Nb2AsP in Imm2 (+3% uniaxial strain along [010]) was studied in DFT-PBEsol, where its longest Nb–neighbour distance in the first coordination sphere equals 2.619 Å and its average Poisson strain equals -1.036 %.
NbTi2HfN4 in Pmm2, No. 25 was studied in DFT-PBE, where its longest Nb–neighbour distance in the first coordination sphere equals 2.275 Å.
Within DFT-r2SCAN, MoWNbSi6 in Imm2, No. 44 (under 8 GPa) is found to have a longest Nb–neighbour distance in the first coordination sphere of 2.634 Å and a ΔV/V_0 of -3.499 %.
WNbTe4 in Pmn21, No. 31 (-1.2% equibiaxial strain in (100)) was studied in PBE+D3(BJ), where its longest Nb–neighbour distance in the first coordination sphere equals 2.899 Å and its (100) out-of-plane strain equals 0.663 %.